Simulation summary

[ωB97X-D3(BJ)] gas-phase ligand exchange WH2Cp2 + Al(C2H5)3 → WH(C2H5)Cp2 + AlH(C2H5)2: r_W–C (new bond in product 1) = 2.24 angstrom, Mayer bond order between the newly bonded W and C atoms in the first product = 0.96, first product's Hirshfeld charge on tungsten = 0.26 e, Al-H distance (new bond, second product) = 1.60 angstrom, BO_Mayer(Al–H) of the new bond in product 2 = 0.95, q_Hirshfeld(Al) in product 2 = 0.54 e